compound	system	theory	remark	areal density of contacts from the film's N to the electrode's Mo [per nm²]	shortest length of contacts from the film's N to the electrode's Mo [Å]	mean length of contacts from the film's N to the electrode's Mo [Å]	areal density of contacts from the film's Al to the electrode's Mo [per nm²]	shortest length of contacts from the film's Al to the electrode's Mo [Å]	mean length of contacts from the film's Al to the electrode's Mo [Å]
a shorted capacitor of wurtzite Al0.67Sc0.33N (0001) between Mo(110) electrodes	8 cation planes thick, ordered alloy with zigzag chains of the rarer cation, bcc Mo strained to fit the film, abrupt single-domain model, with Al in place of all the outermost cations at its top interface, polarized away from the top interface, at the interface that the polarization points away from	r²SCAN+rVV10	not checked against measurements	20.5	2.18	2.39	22.9	2.63	2.92